Computed values

When monoclinic YCo4In6 [C2, #5] is calculated with DFT-r2SCAN, the calculated band gap is 0.00 eV.